First-principles data

Within LC-ωPBE-D3(BJ)/SMD//B3LYP-D4, the aqueous cleavage of the Si-O bond of Si-OH at a corner of the cage Si4O6, whose other corners bear H (a cluster model of SiO2) by water (helped by H3PO4) (1 M etchant, 3 more waters treated explicitly, associative channel) (remark: this method missed its lab check; in ωB97M-V/SMD it lies below a neighboring minimum, so is no barrier from that side) is found to have a ΔG‡ of TS3 (step with 2 H transfers) with respect to the separated reactants at 25 °C of 43.2 kJ/mol.
Within HSE06-D3(BJ), the band of the bend of OH bonded to two Hf (the highest in wavenumber of 3 such; 4 modes per cell) on (001) facet of monoclinic HfO₂ hydroxylated to 7.6 bridging OH sites per nm² (1.1 nm² per periodic cell) (remark: such values missed their lab check in r2SCAN+rVV10) is found to have an intensity-weighted band centre (harmonic) of 1103 cm⁻¹.
Within r²SCAN, an In atom (with a share of the trapped electrons; neighbours O at 2.21, 2.21, 2.24 and 2.50 Å; H at 2.03 Å; nearest metal Ga at 2.71 Å; 1.71 Å from the defect) at an O vacancy with one H 2.1 Å away (charge -1; as H on metal; the missing O was bonded to 1 In and 2 Ga; the metals nearest to the vacant site are Ga at 1.4 Å, In at 1.7 Å, Ga at 2.5 Å, Ga at 3.4 Å and Ga at 3.4 Å) in non-crystalline In-Ga oxide of metal composition In:Ga = 1:1 (remark: such values missed their lab check, which had only other elements; a learned potential made the glass; the structure isn't a minimum in HSE06; metals trap two of the electrons, and in HSE06 such forms are almost never as stable as charge +1) is found to have a ¹¹⁵In quadrupolar coupling constant C_Q of -246 MHz and a quadrupolar asymmetry parameter ηQ of 0.80.
S substituting for Mo at the coincidence interface of tetragonal MoSi2(110) with TiN(001) (one solute atom per 1.06 nm², matched at 6:12 surface cells, rotated by 1.7°, TiN strained by 2.7% and -3.8%) was studied in r²SCAN (remark: not checked against measurements; an idealized interface, with no sites tried inside the TiN), where its bulk-to-surface segregation energy (substitutional in MoSi₂ to the TiN fracture face, negative when the surface is preferred) equals -5.21 eV.
Within r²SCAN+rVV10, a superlattice of alternating (100) layers of anatase TiO₂ and SiO₂ (3 and 1 cation planes in turn, stress-free, space group Pmma) (remark: not checked against measurements) is found to have a CN_eff(Si) of 5.8, a maximum displacement d_max of Si from its ideal site of 0.10 Å and a maximum displacement d_max of O from its ideal site of 0.25 Å.
Within PBEsol on HSE06 geometries, an O vacancy with 2 N in place of 2 O beside it (charge 0; 1.3 Å into the amorphous InGaZnO4 from the interface; nearest its centre are Zn at 0.9 Å, N at 1.5 Å and N at 2.1 Å) in a stack of amorphous SiO2 on amorphous InGaZnO4 (model 2) (remark: atoms' shifts narrowly missed their lab check; one small model of the interface; includes a wider rearrangement of the stack; atoms move off their sites) is found to have a Zn 2p ΔBE due to the defect (initial state, single atom, r = 0.9 Å from the defect centre) of 0.29 eV, a Zn 2p ΔBE due to the defect (initial state, single atom, r = 2.4 Å from the defect centre) of 0.05 eV, an In 3d ΔBE due to the defect (initial state, single atom, r = 2.8 Å from the defect centre) of 0.28 eV, an O 1s ΔBE due to the defect (initial state, single atom, r = 2.9 Å from the defect centre) of -0.46 eV, a Si 2p ΔBE due to the defect (initial state, single atom, r = 2.9 Å from the defect centre) of -0.48 eV and an O 1s ΔBE due to the defect (initial state, single atom, r = 3.1 Å from the defect centre) of -0.26 eV.
Within PBEsol with a finer k-mesh on r²SCAN+rVV10 geometries, a shorted capacitor of wurtzite Ga0.67Sc0.33N (0001) between B-ended TiB2(0001) electrodes (8 cation planes thick, ordered alloy with zigzag chains of the rarer cation, AlB2-type TiB2 strained to fit the film, single domain) (remark: the same calculation in HSE06 missed its lab check; the electrode is strained by up to 5.3%; an electrode reconstructed; an interface reacted) is found to have an n-type Schottky barrier with polarisation pointing away from the interface of 1.47 eV, an electron Schottky barrier height with polarization pointing toward the interface of 2.27 eV, a hole barrier Φh at the interface with negative bound polarization charge of 1.55 eV and a hole barrier height for polarization directed toward the interface of 0.75 eV.
the reaction SiHI2* → SiI2* + H* on Si/Ti-terminated C54-TiSi2(131) (axes a < b < c) was studied in rev-vdW-DF2 (remark: this method missed its lab check; a lower path, on which other bonds change too, may exist), where its forward activation barrier from the adsorbed reactant equals 1.17 eV.
A substitutional vanadium impurity at the Sn site in rutile SnO₂ [P4₂/mnm] (net spin moment: 1 μB for charge +2, 0 μB for charge +1) was studied in HSE06 (remark: such energies were too low in their lab check), where its vertical emission energy for radiative electron capture at charge state +2 equals 1.41 eV and its vertical optical ionization energy, hole to the valence band, initial charge state +2 equals 1.45 eV.
Al on B's site next to O on N's site in h-BN [P63/mmc] (at the measured lattice, charge 0, spin 1/2, about Cs symmetry) was studied in DD-PBE0 on HSE06 geometries, where its total aluminum spin population equals 0.27 electrons, its total boron spin population equals 0.42 electrons, its total nitrogen spin population equals 0.26 electrons and its total oxygen spin population equals 0.06 electrons.
A defect pair of a substitutional Si impurity at the Al site and a substitutional Mg impurity at the Al site (Si_Al–Mg_Al) in theta-Al₂O₃ (most stable configuration of each charge state) was studied in HSEsol (remark: not checked against measurements), where its algebraically smallest eigenvalue of Pij, the elastic dipole tensor, in the 0 charge state (positive if the crystal expands) equals 0.4 eV, its middle principal value of the elastic dipole tensor Pij at q = 0 (positive = expands the crystal) equals 4.5 eV and its largest principal value of the elastic dipole tensor in charge state 0 (positive for lattice expansion) equals 5.4 eV.
A defect pair of a substitutional Mg impurity at the Al site and a substitutional B impurity at the Al site (Mg_Al–B_Al) in 2H-AlN (charge state -1, C1 symmetry) was studied in RPBE at r²SCAN's lattice, where its length of the shortest B–N bond at the defect center equals 1.589 Å.
A substitutional Sn impurity at the Zn site (Sn_Zn) in MgZn₃Se₄ [P-43m] (chemically ordered alloy) was studied in HSE06, where its ZPL of the conduction-band-to-defect transition (initial charge state +2) equals 1.36 eV, its lattice relaxation energy for electron capture by the +2 charge state equals 0.56 eV, its mean phonon energy of the q → q − 1 electron-capture transition with q = +2 equals 25 meV, its lower limit on the Huang–Rhys factor for electron capture by a center of charge +2 equals 22.3, its classical ΔEb for nonradiative electron capture at charge +2 equals 0.28 eV and its emission peak energy for radiative electron capture in charge state +2 equals 0.80 eV.
The removal of one surface atom as GeCl(g) on H-passivated Ge(110) (one H per top Ge atom) in which 0.7 H/nm² have been swapped for Cl (1.36 nm² slab cell) was studied in rev-vdW-DF2//r²SCAN+rVV10 (remark: not checked against measurements; an upper bound), where its minimum removal energy over the sites sampled, any ligands coming from the surface equals 3.89 eV.
an isolated Ag adatom on Mo(110) under 3% biaxial tensile strain was studied in RPBE (remark: the same calculation in r2SCAN+rVV10 missed its lab check on metal adatoms), where its energy change on adsorbing an isolated atom on the surface (negative if bound) equals -2.250 eV.
A Ga atom (bonded to 4 O; 2.72 Å from the defect) at interstitial H (charge +1; as a hydroxyl; nearest metals Ga at 2.7 Å, Ga at 2.7 Å, In at 2.8 Å, In at 2.8 Å and In at 3.0 Å) in amorphous 4:1:1 indium-gallium-zinc oxide was studied in HSE06 on r²SCAN geometries (remark: such values missed their lab check; a learned potential made the glass), where its ⁷¹Ga quadrupolar coupling constant C_Q equals 16.7 MHz.
Within r²SCAN+rVV10, Ca-Ge codoped zincblende AlN with 16.7% and 16.7% of the cations replaced, respectively (zero pressure, one Al₃₂Ca₈Ge₈N₄₈ SQS) (remark: not checked against measurements) is found to have a unit-cell parameter a of 4.514 Å.
A defect pair of an interstitial H atom and a substitutional N impurity at the C site (Hᵢ–N_C) in 4H-SiC (most stable configuration of each charge state) was studied in r²SCAN (remark: not checked against measurements), where its relaxation volume of the defect with charge 0 equals -0.1 Å3, its biaxial strain coefficient of the formation energy, (001) plane, tensile strain positive, charge state q = 0 equals 25 meV/%, its strain derivative of the defect formation energy for uniaxial stress along [100] (tensile strain positive), charge state 0, minimum over defect orientations equals -1 meV/% and its maximum ∂E_form/∂ε over orientations, uniaxial tension along [100] with lateral relaxation, charge state 0 equals 32 meV/%.
Within r²SCAN, a substitutional Ag impurity at the B site (Ag_B) in HfB₂ [P6/mmm] is found to have a partial charge on silver from Bader analysis of -1.15 e, an Ag site moment, m(Ag) of 0 μ_B, a relaxation volume of 16.9 Å3, a minimum Ag-B distance of 2.05 Å and a minimum Ag-Hf distance of 2.62 Å.
Within r²SCAN on r²SCAN+rVV10 geometries, an F atom (bonded to Si of the surface) of adsorbed atomic F on α-cristobalite SiO₂(101) with 4.9 Q³ silanols/nm² (coverage 0.61 × 10¹⁴ cm⁻²) (remark: at best metastable, as a reacted form is lower; a bond of the surface opens) is found to have a ground-state q_Bader(F) of -0.84 e, a Q_Bader of F (final state, incl. core-hole charge) of 0.00 e and a Bader electrons gained by the adsorbate upon core-hole creation (overestimates the charge transfer) of 0.16.
Zr in place of one Al atom 4.0 Å below the Al-terminated Al3Ti(110) surface was studied in rev-vdW-DF2 (remark: this method missed its lab check on pure metals), where its substitution energy E_sub (Zr on the Al site, elemental solid reference states) equals 0.42 eV.
Within r²SCAN+rVV10//rev-vdW-DF2, Rh(cyclo[CH₂CH₂CHCHCH₂CHCHCH]) on the Rh(100) surface (remark: the same calculation in rev-vdW-DF2 missed its lab check) is found to have a reaction energy of formation from solid rhodium, gaseous CH₄ and gaseous H₂ of 7.46 eV.
a free-standing (110) film of 10 cation layers cut from zinc blende (F-43m) ZnO (indexed on a 4.5 × 4.5 × 4.5 Å cell, 2×2 cell, with 3 HF taken up on each face per 58 Å² cell) was studied in r²SCAN+rVV10 (remark: not checked against measurements), where its average bond length d_avg between surface OH and its 2 coordinating cations equals 1.96 Å, its mean Bader charge of surface μ_2-OH equals -0.63 e, its average bond length d_avg between surface OH and its 3 coordinating cations equals 2.02 Å and its mean Bader charge of surface μ_3-OH equals -0.62 e.
A Zn atom (neighbours O at 1.92, 1.94, 1.96 and 2.10 Å; nearest metal Zn at 3.05 Å; 1.87 Å from the defect) at an O vacancy (charge +2; the missing O was bonded to 1 In, 1 Ga and 2 Zn; nearest metals Zn at 1.9 Å, Zn at 2.2 Å, Ga at 2.4 Å, In at 2.6 Å and Zn at 3.1 Å) in amorphous 5:1:6 indium-gallium-zinc oxide was studied in HSE06 ΔSCF on r²SCAN geometries (remark: not checked against measurements; a learned potential made the glass; without the cell's charged background, about 0.2 eV higher per unit of positive charge), where its Zn 2p core-level binding energy shift relative to the Zn average in the defect-free film equals 0.38 eV.